First-principles data

## monoclinic zirconia, native O interstitial (O_i)
hybrid DFT (HSE06) results
total spin moment for q = +2: 0 Bohr magnetons
total spin moment for q = 0: 0 Bohr magnetons
total spin moment for q = -2: 0 Bohr magnetons

## HfZrO4 (space group Pc), Sr on Hf's site next to a vacancy of O, an ordered alloy
hybrid DFT (HSE06) results
remark: the host may rearrange around Sr_Hf–v_O(+2)
total spin moment for q = +2: 0 Bohr magnetons

## α-alumina (space group No. 167), Ga incorporated on the Al sublattice neighboring Ge incorporated on the Al sublattice (Ga_Al–Ge_Al)
hybrid DFT (HSE06) results
total spin moment for q = +1: 0 Bohr magnetons
total spin moment for q = -1: 0 Bohr magnetons

## 4H-silicon carbide (space group No. 186), Si on the C site (Si_C)
hybrid DFT (HSE06) results
total spin moment for q = +1: 1 Bohr magnetons
total spin moment for q = 0: 0 Bohr magnetons

## m-hafnium oxide, C incorporated on the O sublattice neighboring Ca incorporated on the Hf sublattice (C_O–Ca_Hf)
hybrid DFT (HSE06) results
remark: the host may rearrange around C_O–Ca_Hf(+1)
total spin moment for q = +1: 1 Bohr magnetons

## alpha-quartz silica, Mg incorporated on the Si sublattice neighboring Mg incorporated on the Si sublattice (Mg_Si–Mg_Si)
hybrid DFT (HSE06) results
remark: Mg_Si–Mg_Si(-3) may not be converged; Mg_Si–Mg_Si can rearrange into a lower defect
total spin moment for q = -3: 1 Bohr magnetons

## wurtzite GaN (space group P63mc), Li on Ga's site next to P on N's site
hybrid DFT (HSE06) results
remark: Li_Ga–P_N can rearrange into a lower defect
total spin moment for q = -1: 1 Bohr magnetons
total spin moment for q = -2: 0 Bohr magnetons